DFT results

| compound | symmetry | case | method | remark | result |
|---|---|---|---|---|---|
| Cu4Ag4Al | Cm | - | r2SCAN+D3(BJ)-ATM+SOC | doubtful: it includes the strain energy of another functional's geometry | energy of formation 0.06 eV/atom |
| Al4P2AsSb | I-4 | neutral Al on the As site, 40-atom host supercell | HSE06 | doubtful | theoretical widest gap near the Fermi level 0.616 eV |
| chalcopyrite CuBSe2 | I-42d | Pd substituting for Cu, 25% Pd | PBEsol+DMFT | - | largest lasting moment of a d shell in the paramagnet 0.088 μB; largest instantaneous moment of a d shell 0.532 μB |
| Pt2CuAl | I4/mmm | (100) surface, 9.9 Å film | HSE06 | - | density of states within about 0.2 eV of the Fermi level 0.230 states/eV per atom |
| ScZr3Cu4 | P4/mmm | (110) facet, 4.5 Å thick film | r2SCAN+SOC | - | work function 3.40 eV |
| Sc8InS4 | I4/m | (101) surface, 10.3 Å film | PBEsol | - | density of states within about 0.2 eV of the Fermi level 0.904 states/eV per atom |
| Bi4Ge3O12 (BGO) | I-43d | - | HSE06 | doubtful: it includes the strain energy of another functional's geometry | energy of formation -1.53 eV/atom |
| YScPt2 | Fm-3m | - | PBEsol | without LO-TO splitting | top optical phonon 215 cm-1 |
| Pt2Cu3 | P42/m | - | r2SCAN | - | lattice constant a 5.840 Å; lattice constant c 3.840 Å |
| ordered Sn0.0625Si0.4375Ge0.5 | P-42m | neutral Si vacancy (site 4 of 4), 32-atom host supercell | r2SCAN | - | mean outward shift of the defect site's first shell of neighbours -0.178 Å; largest shift of a host atom 0.199 Å |
| WRh2Cu | - | (100)-oriented slab, approximately 8 Å in thickness, {110}-oriented in the parent tetragonal frame, nickel in place of the outermost copper | BEEF-vdW | - | density of states within about 0.2 eV of the Fermi level 1.120 states/eV per atom |
| Sc4Pd2AuGa | R-3m | - | PET-OMat-S (machine-learned potential) | - | shear modulus (Hill average) 28.00 GPa; Young's modulus (Hill average) 76.63 GPa; elastic constant C11 142.3 GPa; elastic constant C12 81.82 GPa; elastic constant C13 70.20 GPa; elastic constant C33 144.8 GPa |
| Bi4V2O11 | P-1 | W incorporated on the vanadium sublattice, substitution level 1/4 | PBEsol | - | substitution energy 1.89 eV |
| CdZn3STe3 | Amm2 | - | LDA | - | mean electron mass 0.09 m_e |
| Ti3Ru | Fm-3m | (110) facet, 11.0 Å thick film | PBEsol | - | density of states within about 0.2 eV of the Fermi level 1.600 states/eV per atom; spin polarisation near the Fermi level -4.10 %; largest spin moment on one atom 0.713 μB |
| TiSi5C6 | R3 | neutral Si vacancy (site 1 of 3), 48 atoms per supercell, pure elements as reference | MACE-MPA-0 (machine-learned potential) | - | defect formation energy 5.69 eV |